1. sinoite (Si2N2O), strained +3.6% in shear between [100] and [010]: DFT-r2SCAN calculated minimum direct band gap 5.603 eV
2. Pb2Zn3Se5 [R3m], at 3 gigapascals: DFT-r2SCAN calculated band gap 0.63 eV
3. Zn2Gd [Fd-3m]: SevenNet-0 (machine-learned potential) (remark: not the ground state) volume per atom 19.5 A^3/atom
4. HfTi3O8 [C222]: LAK electron band mass 0.77 m_e
5. C14H8S6 [P21/c], at 1 GPa: r2SCAN+D3(BJ) electron band mass 2.05 m_e
6. Ge4Zn2O4Br3Cl [P1], at 8 gigapascals: GW (G₀W₀@HSE06) calculated minimum direct band gap 3.349 eV
7. Mg2Ge2NSb3 [C2]: DFT-r2SCAN formation energy -0.16 eV per atom
8. Fe2WCSn [P4/mmm]: rMGGAC density of states within about 0.2 eV of the Fermi energy 0.535 states/eV per atom, degree of spin polarisation around E_F -78.12 %, maximum local spin moment 2.353 μB
9. stannite Cu2HgSiTe4 [I-42m], at 2 gigapascals: DFT-PBEsol volume per atom 26.5 A^3/atom
10. C6H2Br4 [P2_1/c]: DFT (LDA) electron band mass 1.57 m_e
11. Ag6AsPS6 [R3], at 0.5 gigapascals: r2SCAN+D3(BJ) directionally averaged hole effective mass (harmonic mean) 0.499 m_e
12. Sc2Pd3Ag [P4mm], under biaxial strain of -1% in the (001) plane: DFT-r2SCAN density of states within about 0.2 eV of the Fermi energy 0.567 states/eV per atom, energy relative to the unstrained structure 1.769 meV atom⁻¹, average in-plane stress (tensile positive) -1.487 GPa
13. C8H18N2O4 [C2/m], at 1 gigapascals: optB86b-vdW calculated minimum direct band gap 4.911 eV
14. Nb3TeI7 [P3m1], +1.6% [11-20] uniaxial strain: r2SCAN+D3(BJ) a 7.675 Å, c-axis lattice parameter 6.928 Å, density 6.024 g/cm3, avg. NN distance r_NN 2.808 Å, smallest first-neighbour distance of niobium 2.705 Å, first-shell Nb bond distance (max.) 3.081 Å
15. In3AlP4 [Cm]: BLYP+D3 volume per atom 25.6 A^3/atom
16. beta-CuCNS [R3m], -1.6% [11-20] uniaxial strain: WC directionally averaged hole effective mass (harmonic mean) 0.763 m_e
17. Ti8CdCu3 [C2/m], +2.4% uniaxial deformation along [001], cell otherwise fixed: vdW-DF-cx calculated band gap 0.00 eV
18. NiAgB2Br8 [P-3m1]: DFT-r2SCAN degree of spin polarisation around E_F -97.47 %, maximum local spin moment 0.939 μB
19. SnSeTe [P1]: HSE06+D3(BJ) (remark: doubtful: it includes the strain energy of another functional's geometry) formation energy -0.20 eV per atom
20. C4H4FN3O [P2_1/c], at 2 gigapascals: DD-r2SCANH calculated minimum direct band gap 6.119 eV
21. Co2Pt3Ni2 [I4mm]: DFT-PBEsol volume per atom 12.6 A^3/atom
22. Ti4CoNiAl5 [Pm]: BLYP density of states within about 0.4 eV of the Fermi energy 0.638 states/eV per atom
23. SnAsSe2 [P2_1/m]: SevenNet-l3i5 (machine-learned potential) formation energy -0.20 eV per atom
24. Pt5PbGe [P4/mmm]: r2SCAN-L calculated band gap 0.00 eV
25. Cr2W5 [C2/m], under biaxial strain of +1.2% in the (010) plane: DFT-r2SCAN first-shell W bond distance (max.) 3.181 Å, lattice strain perpendicular to the (010) planes -0.847 %
26. Ta2Re2S3Te5 [P3m1]: r2SCAN+rVV10 (remark: doubtful) maximum local spin moment 0.800 μB
27. Pb4SbBr5 [C2/m]: DFT-HSE06 density 5.832 g/cm3, avg. NN distance r_NN 3.073 Å, a 19.90 Å, unit-cell parameter b 4.533 Å, c-axis lattice parameter 8.977 Å, lattice angle β of the conventional cell 108.3 deg
28. Ni9GeSb2 [P4/mmm], -1% [001] uniaxial strain: DFT-HSE06 density of states within about 0.4 eV of the Fermi energy 0.426 states/eV per atom, energy relative to the unstrained structure 0.655 meV atom⁻¹, uniaxial tensile stress (negative in compression) -1.712 GPa
29. HfZrPtTe6 [P3m1]: rev-vdW-DF2 formation energy -0.70 eV per atom
30. ZnSnSe [P3m1]: PET-MAD-S 1.6 (machine-learned potential) formation energy -0.17 eV per atom
31. CeNi2P2 [I4/mmm], +1.6% biaxial strain in the (100) plane: PET-OMat-S (machine-learned potential) energy relative to the unstrained structure 5.166 meV atom⁻¹, average in-plane stress (tensile positive) 3.525 GPa
32. Au2CdGeS3Te [Cm]: DFT-PBEsol volume per atom 23.7 A^3/atom